Formula	Symmetry	Case	Method	Remark	Result
Ge5SiN8	#82	oxygen on the nitrogen site (next to 2 Ge and 1 Si), 12.5% O	LDA	-	calculated largest gap near EF 0.960 eV; calculated energy gap between occupied and unoccupied states 0.000 eV
FePSe3	R-3	-	PBE+D3(BJ)	doubtful	E_f -0.17 eV per atom
In4Ga2As5Sb	#156	-	PBE+D3(BJ)	doubtful: it includes the strain energy of another functional's geometry	E_f -0.17 eV per atom
Ni4FeRu3	#166	cobalt on the nickel site (next to 6 Ni and 6 Ru), 6.25% Co	GGA-PBE	-	a 5.175 angstrom; unit-cell parameter c 12.68 angstrom; doped-site bond distance d_avg, averaged over the 12 nearest neighbours 2.579 angstrom; change in cell volume per atom 0.069 %
L10 NiZn	#123	(110) face, 9.6 Å film	GGA-PBEsol	doubtful: it includes the strain energy of another functional's geometry	γ_surf 1.92 J/m²
SnSiC2	#160	lead on the silicon site, 1 in 7	GGA-PBEsol	doubtful: it includes the strain energy of another functional's geometry	ΔE_sub 2.72 eV
Ga3Al4P2As5	Cm	-	revPBE	doubtful: it includes the strain energy of another functional's geometry	E_f -0.44 eV per atom
GeSb2SeTe3	#160	arsenic on the tellurium site (next to 3 Sb), 1 in 12	rev-vdW-DF2	-	calculated energy gap between occupied and unoccupied states 0.000 eV
CaSn3Se2S2	#123	-	HSE03	doubtful: it includes the strain energy of another functional's geometry	energy relative to the composition-weighted average of CaSn3Se4 and CaSn3S4 in their Pm-3m forms 18.80 meV atom⁻¹
TaNbC	-	film, in (11-20) orientation,, about 9 Å thick, with Hf for the outermost Ta	GGA-PBE	-	workfunction 3.21 eV
Si	C2/m	neutral Si vacancy (site 3 of 4), 48-atom cell	r²SCAN	doubtful: the moment doesn't fit the electron count, so bands are partly filled on this k-mesh	total spin moment per cell 1 μB; maximum site-projected spin moment 0.203 μB
ThGeTe	#139	(100) face, 8.3 Å film	GGA-PBEsol	doubtful: the cells may differ in a second way, such as a distortion that only some of them made, so their differences needn't come from the stated change	γ_surf 1.12 J/m²
LiAg3O2	#72	zinc on the lithium site, 1 in 4	AM05	-	ΔE_sub 1.63 eV
AlInO3	R32	neutral In vacancy, 40-atom cell	GGA-PBEsol	-	total spin moment per cell 3 μB; maximum site-projected spin moment 0.369 μB
Cs2TeCl6	#225	(111) face, 17.4 Å film	GGA-PBE	-	ionization potential (IP) 5.92 eV
In3GaAl2As6	P3m1	-	r²SCANh	-	calculated largest gap near EF 0.965 eV; calculated energy gap between occupied and unoccupied states 0.965 eV